Q: What does r²SCAN give for Cs₂Mg₂(SO₄)₃ (P2₁3)?
A: The density ρ is 3.81 g cm⁻³, the energy relative to competing phases is -20 meV per atom and the cohesive energy of the solid is 4.63 eV atom⁻¹.

Q: What does r²SCAN give for Y4Pa3Bi7 (C2/m)?
A: The density ρ is 9.29 g cm⁻³, the energy relative to competing phases is 27 meV per atom, the cohesive energy of the solid is 4.43 eV atom⁻¹ and the total DOS at the Fermi energy is 0.51 per eV per atom.

Task: estimate the r2SCAN+rVV10 result for Bi₃SbS₆ (P2₁/m).
Answer: density ρ 6.15 g cm⁻³ and cohesive energy of the solid 3.29 eV atom⁻¹

Q: What does r²SCAN give for Pd₅Ga₂Ge (Pbam)?
A: The density ρ is 10.42 g cm⁻³, the energy relative to competing phases is 44 meV per atom, the cohesive energy of the solid is 4.31 eV atom⁻¹ and the total DOS at the Fermi energy is 0.38 per eV per atom.

Q: What does r2SCAN+rVV10 give for ZnAl₆As₄Se₄ (I-42m)?
A: The density ρ is 4.02 g cm⁻³, the energy relative to competing phases is 10 meV per atom and the cohesive energy of the solid is 3.92 eV atom⁻¹.

Q: What does r²SCAN give for Y₂Ta₃Ge₄ (P2₁/c)?
A: The density ρ is 10.03 g cm⁻³, the energy relative to competing phases is -44 meV per atom, the cohesive energy of the solid is 6.00 eV atom⁻¹ and the total DOS at the Fermi energy is 0.43 per eV per atom.

Q: What does r²SCAN give for Zr7C6Bi2 (P-3m1)?
A: The density ρ is 7.61 g cm⁻³, the cohesive energy of the solid is 6.91 eV atom⁻¹ and the total DOS at the Fermi energy is 0.19 per eV per atom.

Q: What does r²SCAN give for D03 Ta3W (Fm-3m)?
A: The density ρ is 17.36 g cm⁻³, the energy relative to competing phases is 24 meV per atom, the cohesive energy of the solid is 8.00 eV atom⁻¹ and the total DOS at the Fermi energy is 0.98 per eV per atom.

Experiment gives TiO2 (Pbcn) a density of 4.39 g/cm³ (srilankite). Experiment gives TiO2 (phase not stated) a cohesive energy of 458 kcal/mol (experimental atomization energy).
Task: estimate the r2SCAN+rVV10 result for TiO2-II (Pbcn).
Answer: density ρ 4.35 g cm⁻³, energy relative to competing phases -148 meV per atom and cohesive energy of the solid 6.92 eV atom⁻¹

Task: estimate the r²SCAN result for Ru₂TaO₆ (Cmmm).
Answer: density ρ 8.03 g cm⁻³, energy relative to competing phases 59 meV per atom, cohesive energy of the solid 6.02 eV atom⁻¹ and total DOS at the Fermi energy 0.32 per eV per atom

Q: What does r²SCAN give for Mg₃Pt₆HgGa₂ (P4/mmm)?
A: The density ρ is 14.19 g cm⁻³, the energy relative to competing phases is 22 meV per atom, the cohesive energy of the solid is 4.51 eV atom⁻¹ and the total DOS at the Fermi energy is 0.19 per eV per atom.

Q: What does r²SCAN give for Ca₂ZrO₄ (Pbam)?
A: The density ρ is 4.23 g cm⁻³, the energy relative to competing phases is -7 meV per atom and the cohesive energy of the solid is 6.52 eV atom⁻¹.

Task: estimate the r²SCAN result for Ca2Pd5Cu5 (Pmmm).
Answer: density ρ 7.94 g cm⁻³, energy relative to competing phases 15 meV per atom, cohesive energy of the solid 4.05 eV atom⁻¹ and total DOS at the Fermi energy 0.32 per eV per atom

Q: What does r²SCAN give for BaSc₃O₅ (Cmcm)?
A: The density ρ is 5.00 g cm⁻³, the energy relative to competing phases is 98 meV per atom, the cohesive energy of the solid is 6.59 eV atom⁻¹ and the total DOS at the Fermi energy is 0.29 per eV per atom.

Q: What does r²SCAN give for orthorhombic perovskite SrRhO₃?
A: The density ρ is 6.53 g cm⁻³, the energy relative to competing phases is 20 meV per atom, the cohesive energy of the solid is 4.97 eV atom⁻¹ and the total DOS at the Fermi energy is 0.41 per eV per atom.

Q: What does r²SCAN give for Zr₄SnB₂N₂ (R3m)?
A: The density ρ is 7.17 g cm⁻³, the cohesive energy of the solid is 6.65 eV atom⁻¹ and the total DOS at the Fermi energy is 0.22 per eV per atom.

Q: What does r²SCAN give for Li4HfTiO6 (C2/c)?
A: The density ρ is 5.11 g cm⁻³, the energy relative to competing phases is 20 meV per atom and the cohesive energy of the solid is 5.79 eV atom⁻¹.

Q: What does r2SCAN+rVV10 give for Nb₂In₂C (P6₃/mmc)?
A: The density ρ is 8.07 g cm⁻³, the cohesive energy of the solid is 5.75 eV atom⁻¹ and the total DOS at the Fermi energy is 0.422 per eV per atom.

Task: estimate the r²SCAN result for Be₂Ga₂Al₄O₁₁ (C2/c).
Answer: density ρ 4.35 g cm⁻³, energy relative to competing phases 93 meV per atom and cohesive energy of the solid 5.94 eV atom⁻¹

Task: estimate the r²SCAN result for BaNi₇Al₈ (R3m) (no spin).
Answer: density ρ 5.36 g cm⁻³, cohesive energy of the solid 4.52 eV atom⁻¹ and total DOS at the Fermi energy 0.486 per eV per atom

Q: What does r²SCAN give for Ba₄Hf₂MoO₁₀ (I4/mmm) (no spin)?
A: The density ρ is 7.55 g cm⁻³ and the cohesive energy of the solid is 6.47 eV atom⁻¹.

Task: estimate the r²SCAN result for AcRh₂Ge₂ (P4/nmm).
Answer: density ρ 9.87 g cm⁻³, cohesive energy of the solid 5.31 eV atom⁻¹ and total DOS at the Fermi energy 0.606 per eV per atom

In the lab, CaMg(CO3)2 (dolomite, R-3) shows a density of 2.85 g/cm³ (298 K).
Task: estimate the r²SCAN result for CaMg(CO₃)₂ (Pnnm).
Answer: density ρ 2.74 g cm⁻³ and cohesive energy of the solid 5.85 eV atom⁻¹

Q: What does r²SCAN give for HfZr2Au2N2 (R-3m)?
A: The density ρ is 12.08 g cm⁻³, the energy relative to competing phases is 175 meV per atom, the cohesive energy of the solid is 6.10 eV atom⁻¹ and the total DOS at the Fermi energy is 0.35 per eV per atom.

Task: estimate the r²SCAN result for Ti₆NbV₇S₂₆ (P-3).
Answer: density ρ 3.45 g cm⁻³, energy relative to competing phases 47 meV per atom and cohesive energy of the solid 4.87 eV atom⁻¹

Measurements on CuGeO3 (Pmma) find a density of 5.11 g/cm³.
Task: estimate the r2SCAN+U result for orthorhombic CuGeO₃ (Pmma).
Answer: density ρ 5.07 g cm⁻³ and energy relative to competing phases 19 meV per atom

Task: estimate the r²SCAN result for KBaRhMoO₆ (F-43m).
Answer: density ρ 6.27 g cm⁻³, energy relative to competing phases 80 meV per atom and cohesive energy of the solid 5.21 eV atom⁻¹

Q: What does r²SCAN give for CuPd₇S₈ (P-4)?
A: The density ρ is 6.39 g cm⁻³, the energy relative to competing phases is 23 meV per atom, the cohesive energy of the solid is 3.94 eV atom⁻¹ and the total DOS at the Fermi energy is 0.14 per eV per atom.

Task: estimate the r²SCAN result for NiZn (Cmcm).
Answer: density ρ 8.66 g cm⁻³, energy relative to competing phases 132 meV per atom, cohesive energy of the solid 3.18 eV atom⁻¹ and total DOS at the Fermi energy 0.46 per eV per atom

Q: What does r²SCAN give for Li₂Cu₂Mg₂PH₄Cl₉ (P1)?
A: The density ρ is 2.42 g cm⁻³, the energy relative to competing phases is 27 meV per atom and the cohesive energy of the solid is 3.19 eV atom⁻¹.

Task: estimate the r2SCAN+U result for CdNiFe₁₅Ge₇O₃₂ (Cm).
Answer: density ρ 5.56 g cm⁻³, energy relative to competing phases 23 meV per atom and total DOS at the Fermi energy 0.22 per eV per atom

Q: What does r²SCAN give for Ba₃O₂(O₂) (Cmcm)?
A: The density ρ is 5.82 g cm⁻³, the energy relative to competing phases is 15 meV per atom and the cohesive energy of the solid is 4.95 eV atom⁻¹.